formula & space group & system & functional & static frequency of the lowest Γ-point optical phonon at 300 K from SCPH with a machine-learned potential [cm⁻¹] \\
\hline
TlBaBiSnTe5 & Cmc21 & temperature: 300 & PET-MAD, anharmonic (SCPH), static frequency at 300 K, on a structure that the potential relaxed and DFT didn't & 14 \\
ordered Cs0.2K0.8Br & Immm & temperature: 300 & PET-OMAD, anharmonic (SCPH), static frequency at 300 K (on a structure that the potential relaxed and DFT didn't) & 29 \\
SrCa2Tl & I-4 & temperature: 300 & PET-OMAD, anharmonic (SCPH), static frequency at 300 K (on a structure that the potential relaxed and DFT didn't) & 25 \\
BiMoI4Br2 & C2 & temperature: 300 & PET-OMat, anharmonic (SCPH), static frequency at 300 K, on a structure that the potential relaxed and DFT didn't & 17 \\
LaAuSn & P63mc & temperature: 300 & PET-OMat, anharmonic (SCPH), static frequency at 300 K, on a structure that the potential relaxed and DFT didn't & 23 \\